Simulation summary

compound  case  theory  remark  result
reaction Ru(EtCp)2* → Ru(cyclo[C(CHCH3)CHCHCHCH])(EtCp)* + H* on Ru(0001) precovered with 0.6 (EtCp) per nm²  1.59 nm² cell  harmonic transition-state theory on rev-vdW-DF2  this method missed its lab check on clean surfaces' barriers; any barrier to entering the layer is left out; may be too fast, as any rise to the separated fragments isn't counted  log10 of the reaction probability per collision from the gas (300 °C, if the layer doesn't block it) 0.0
RhCl(PF3)2* → Rh(PF3)2* + Cl* on Rh(111) precovered with 2.5 Cl/nm²  1.57 nm² cell  harmonic transition-state theory on r2SCAN+rVV10//rev-vdW-DF2  the same calculation in rev-vdW-DF2 missed its lab check on clean surfaces' barriers; the slab's lower magnetic state isn't used; may be too fast, as any rise to the separated fragments isn't counted  log10 of the reaction probability per collision from the gas (300 °C, if the layer doesn't block it) 0.0
the reaction HCOOH* → HCO* + OH* on Mo(110) precovered with 10.7 O per nm²  1.12 nm² cell  harmonic transition-state theory on rev-vdW-DF2  this method missed its lab check on clean surfaces' barriers; the layer has a lower arrangement that the search missed; the barrier may be far too high, as the path may not begin at the reactant's lowest pose; counts from the reactant's rearranged layer; the top may be too high, as its layer is in a higher form than the reactant's; any barrier to entering the layer is left out  log10 of the reaction probability per collision from the gas (300 °C, if the layer doesn't block it) -2.4
reaction Al(CH3)2Cl* → Al(CH3)2* + Cl* on Al-terminated γ-TiAl(110) precovered with 8.8 Cl per nm²  1.37 nm² cell  harmonic transition-state theory on r2SCAN+rVV10//rev-vdW-DF2  the same calculation in rev-vdW-DF2 missed its lab check on clean surfaces' barriers; the barrier may be far too high, as the path may not begin at the reactant's lowest pose; the surface itself rearranges; counts from the reactant's rearranged layer; the search may have missed a lower arrangement of the layer; may include a further rebuilding of the surface; the layer is metastable; getting through the layer probably has a higher barrier; the slab's lower magnetic state isn't used; may be too fast, as any rise to the separated fragments isn't counted  log10 of the reaction probability per collision from the gas (300 °C, if the layer doesn't block it) -12.6
the reaction SiBr3I* → SiBr3* + I* on Si-terminated TaSi2(10-12)  -  harmonic transition-state theory on RPBE//rev-vdW-DF2  -  log10 of the reaction probability per collision from the gas (300 °C) -10.5
the reaction MoOCl4* → MoCl4* + O* on Si-terminated tetragonal MoSi2(112) precovered with 19.4 Mo per nm²  1.24 nm² cell  harmonic transition-state theory on rev-vdW-DF2  this method missed its lab check on clean surfaces' barriers; the barrier may be far too high, as the path may not begin at the reactant's lowest pose; the surface itself rearranges; the layer rearranges into a lower form than its reference; only an estimate, as no saddle converged; may be too fast, as any rise to the separated fragments isn't counted  log10 of the reaction probability per collision from the gas (300 °C) 0.0
loss of one H atom from adsorbed SiH2Cl2 to the Si/Ti-terminated Ti5Si3(0001) surface, leaving SiHCl2* and H*  -  harmonic transition-state theory on r2SCAN+rVV10//rev-vdW-DF2  the same calculation in rev-vdW-DF2 missed its lab check on barriers; the saddle has no imaginary mode on a rigid slab; run without spin, with rev-vdW-DF2's change with spin added; the program warned about an electronic state; it probably has a faster way to split  log10 of the reaction probability per collision from the gas (300 °C) 0.0
the reaction NH3* → NH2* + H* on Ir(111) precovered with 3.1 acac per nm²  1.61 nm² cell, acac: acetylacetonate  harmonic transition-state theory on RPBE//rev-vdW-DF2  the layer has a lower arrangement that the search missed; the layer rearranges into a lower form than its reference; the search may have missed a lower arrangement of the layer  log10 of the reaction probability per collision from the gas (300 °C, if the layer doesn't block it) -15.6
reaction Al(CH3CH(CH2)CH3)3* → Al(CH3CH(CH2)CH3)2* + CH3CH(CH2)CH3* on Al-terminated θ-CuAl2(001) precovered with 1.6 CH3CH(CH2)CH3 per nm²  1.83 nm² cell  harmonic transition-state theory on rev-vdW-DF2  this method missed its lab check on clean surfaces' barriers; counts from the reactant's rearranged layer; the top may be too high, as its layer is in a higher form than the reactant's; no saddle, as the path falls straight to the products; may be too fast, as any rise to the separated fragments isn't counted  log10 of the reaction probability per collision from the gas (300 °C, if the layer doesn't block it) 0.0
the reaction TiBr4* → TiBr3* + Br* on Si-terminated C54-TiSi2(111) precovered with 8.8 Br per nm²  1.36 nm² cell  harmonic transition-state theory on optB88-vdW//rev-vdW-DF2  the same calculation in rev-vdW-DF2 missed its lab check on clean surfaces' barriers; the layer has a lower arrangement that the search missed; the barrier may be too high, as the path starts above the reactants' lowest state; the surface itself rearranges; the layer rearranges into a higher form than its reference, and a lower one may exist; the search may have missed a lower arrangement of the layer; may include a further rebuilding of the surface; the layer is metastable; DFT didn't follow the whole path; may be too fast, as any rise to the separated fragments isn't counted  log10 of the reaction probability per collision from the gas (300 °C, if the layer doesn't block it) -24.2